compound, space group, case, functional, remark, result
Sb4SeTe5, Imm2, "neutral Te-on-Sb antisite (site 4 of 4), 30-atom cell", GGA-PBEsol, -, DOS within ~0.4 eV of EF 0.546 states/eV per atom
PdIrBaO₆, P312, -, r²SCAN, -, largest local spin magnetic moment μ_spin 1.437 Bohr magnetons
PtCo₈, I4/mmm, "neutral vacant Co site (next to 10 Co and 2 Pt), 27-atom cell", r²SCAN+rVV10, -, DOS within ~0.4 eV of EF 0.784 states/eV per atom; near-EF spin polarization -63.66 %; net μ_spin per cell 45.1 Bohr magnetons; largest local spin magnetic moment μ_spin 2.072 Bohr magnetons
Sc₄B₇C, Pmm2, middle pair, HSE, doubtful: it includes the strain energy of another functional's geometry, pair interaction energy E_int (negative values indicate attraction) 0.115 eV
(001) Cu₂NiLa surface, P1̄, 12.0 Å film, SG4, -, workfunction 3.7 eV
NbZrSe₂Te₂, P2/m, "neutral vacant Se site, 24-atom cell", LAK, -, DOS within ~0.4 eV of EF 0.434 states/eV per atom
ordered Mg₀.₁₂₅Cd₀.₇₅Zn₀.₁₂₅Se, P4̄2m, -, r²SCAN+D4, -, calculated maximum gap around the Fermi energy 1.407 eV; calculated energy gap between occupied and unoccupied states 1.407 eV
AlInScY, P4mm, "Ga dopant on an In site, 1 in 8", optPBE-vdW, doubtful: it includes the strain energy of another functional's geometry, substitution energy -0.2 eV